First-principles data

With r2SCAN+rVV10, we obtain for glassy O<sub>0.75</sub>W<sub>0.25</sub> (remark: a learned potential made the glass; the cells have voids) a specific heat capacity in the harmonic approximation at 100 K of 0.144 J g⁻¹ K⁻¹, a specific heat capacity in the harmonic approximation at 150 K of 0.203 J g⁻¹ K⁻¹, a specific heat capacity in the harmonic approximation at 200 K of 0.248 J g⁻¹ K⁻¹, a specific heat capacity in the harmonic approximation at 250 K of 0.282 J g⁻¹ K⁻¹, a specific heat capacity in the harmonic approximation at 300 K of 0.309 J g⁻¹ K⁻¹ and a specific heat capacity in the harmonic approximation at 400 K of 0.347 J g⁻¹ K⁻¹.
Calculations on amorphous As17Sb13Se44Te26 with r2SCAN+rVV10 (remark: a learned potential made the glass) yield a specific heat capacity in the harmonic approximation at 500 K of 0.255 J g⁻¹ K⁻¹ and a specific heat capacity in the harmonic approximation at 600 K of 0.256 J g⁻¹ K⁻¹.
Calculations on glassy Ge<sub>34</sub>S<sub>36</sub>Te<sub>30</sub> with r2SCAN+rVV10 (remark: a learned potential made the glass) yield a specific heat capacity in the harmonic approximation at 100 K of 0.212 J g⁻¹ K⁻¹, a specific heat capacity in the harmonic approximation at 150 K of 0.259 J g⁻¹ K⁻¹, a specific heat capacity in the harmonic approximation at 200 K of 0.285 J g⁻¹ K⁻¹, a specific heat capacity in the harmonic approximation at 250 K of 0.300 J g⁻¹ K⁻¹, a specific heat capacity in the harmonic approximation at 300 K of 0.309 J g⁻¹ K⁻¹ and a specific heat capacity in the harmonic approximation at 400 K of 0.320 J g⁻¹ K⁻¹.
Calculations on glassy Si<sub>0.65</sub>Ca<sub>0.19</sub>B<sub>0.16</sub>O<sub>x</sub>N<sub>y</sub> (N/(N+O) = 0.38) with r2SCAN+rVV10 (remark: a learned potential made the glass) yield a specific heat capacity in the harmonic approximation at 100 K of 0.249 J g⁻¹ K⁻¹, a specific heat capacity in the harmonic approximation at 150 K of 0.401 J g⁻¹ K⁻¹, a specific heat capacity in the harmonic approximation at 200 K of 0.531 J g⁻¹ K⁻¹, a specific heat capacity in the harmonic approximation at 250 K of 0.640 J g⁻¹ K⁻¹, a specific heat capacity in the harmonic approximation at 300 K of 0.732 J g⁻¹ K⁻¹ and a specific heat capacity in the harmonic approximation at 400 K of 0.871 J g⁻¹ K⁻¹.